Formula & Symmetry & Case & Theory & Remark & Substitutional energy [eV] \\
\hline
Ti2GaC MAX phase & - & platinum at the gallium position, substituted fraction x = 1/8 & HSE06 & - & 0.2 \\
Mg3Nb2O8 & C2/m & S substituting for O (next to 1 Nb), 1 in 16 & PBEsol & - & 3.5 \\
MgCdHg2Se4 & I-42m & silver at the cadmium position, substituted fraction x = 1/4 & HSE06 & doubtful: it includes the strain energy of another functional's geometry & 2.2 \\
Pt3In2 & P63/mmc & Ga substituting for Pt, 1 in 24 & r2SCAN+D3(BJ) & doubtful: it includes the strain energy of another functional's geometry & 0.6 \\
YMnGeO5 & P-1 & aluminum at the germanium position, substituted fraction x = 1/4 & r²SCAN & - & -3.0 \\
Ga4SnSb2Se & I-42m & arsenic at the antimony position, substituted fraction x = 1/10 & r²SCAN & - & -0.4 \\
Ti2PBi & P63/mmc & C substituting for P, 1 in 8 & HSE06 & doubtful: it includes the strain energy of another functional's geometry & 1.4 \\
As2SSe2 & C2/m & antimony at the selenium position (3-fold site), substituted fraction x = 1/12 & HSE06+D3(BJ) & doubtful: it includes the strain energy of another functional's geometry & 1.2 \\
In5GaPSb5 & Cm & magnesium at the indium position (site 1 of 5), substituted fraction x = 1/15 & r2SCAN+rVV10+SOC & doubtful: it includes the strain energy of another functional's geometry & -0.1 \\
Mo4S7Te & P3m1 & Re substituting for Mo (site 4 of 4), 1 in 12 & r2SCAN+D3(BJ) & - & 1.3 \\
TaMo2 & P-3m1 & tungsten at the molybdenum position (next to 2 Mo and 6 Ta), substituted fraction x = 1/24 & r²SCAN & - & 0.1 \\
Mg5Sc3 & Cmmm & Nb substituting for Sc (14-fold site), 1 in 12 & r2SCAN+rVV10 & doubtful: it includes the strain energy of another functional's geometry & 1.3 \\
RuIr3 & P63/mmc & nickel at the iridium position, substituted fraction x = 1/18 & r²SCAN & - & 0.2 \\
cubic double perovskite Sr2AlTaO6 & - & silver at the tantalum position, substituted fraction x = 1/4 & r2SCAN+D3(BJ) & - & 13.7 \\
AgCuPS4 & I-4 & germanium at the phosphorus position, substituted fraction x = 1/5 & LDA & doubtful: it includes the strain energy of another functional's geometry & 0.8 \\
wolframite-type ScNbO4 & P2/c & calcium at the scandium position, substituted fraction x = 1/4 & r²SCAN & - & 4.2 \\
tungstenite (WS2) & P63/mmc & germanium at the sulfur position, substituted fraction x = 1/16 & rev-vdW-DF2 & doubtful: it includes the strain energy of another functional's geometry & 3.6 \\
Mg3ZnSe4 & P-43m & tellurium at the selenium position, substituted fraction x = 1/16 & rMS-RPBEl & doubtful: it includes the strain energy of another functional's geometry & 0.7 \\
HfZr3Sn2N2 & P3m1 & sodium at the zirconium position (site 1 of 3), substituted fraction x = 1/12 & r2SCAN+SOC & doubtful & 1.6 \\
ZnSn2 & Fm-3m & Cu substituting for Zn, 1 in 8 & LDA & - & -0.2 \\
Zr2PdAu3 & P4mm & lithium at the palladium position, substituted fraction x = 1/4 & HSE06 & - & 1.6 \\
In4Al3P3As4 & Cm & mercury at the aluminum position (site 2 of 3), substituted fraction x = 1/9 & PBEsol & - & 1.7 \\
Y2Ir2O7 & Fd-3m & chlorine at the oxygen position (next to 2 Ir), substituted fraction x = 1/28 & PBEsol & - & 2.7 \\
Cu2ZnSnS4 & I-4 & Ga substituting for Cu (site 1 of 2), 1 in 10 & r²SCAN & - & 1.2 \\
TaWCo9Cu & R3m & titanium at the tantalum position, substituted fraction x = 1/4 & r²SCAN & doubtful & -0.5 \\
Ti4CrGa3 & I4/mmm & tantalum at the titanium position, substituted fraction x = 1/16 & r2SCAN+SOC & - & 0.9 \\
V4AlSe8 & F-43m & titanium at the vanadium position, substituted fraction x = 1/8 & PBEsol & - & -0.9 \\
D022 TaPd3 & - & beryllium at the palladium position (site 2 of 2), substituted fraction x = 1/27 & PBEsol & - & 1.0 \\
PbSn2HgTe4 & Pmmm & Cu substituting for Sn, 1 in 8 & r²SCAN & doubtful: the cells may differ in a second way, such as a distortion that only some of them made, so their differences needn't come from the stated change & 1.1 \\
NpSi2 & C2/c & calcium at the neptunium position, substituted fraction x = 1/8 & optPBE-vdW & doubtful: it includes the strain energy of another functional's geometry & 0.0 \\
cubic Laves phase NbCr2 & - & tin at the chromium position, substituted fraction x = 1/16 & rVV10 & doubtful: it includes the strain energy of another functional's geometry & 0.7 \\
SnZrCl6 & R-3 & Al substituting for Sn, 1 in 4 & r²SCAN & doubtful & -0.6 \\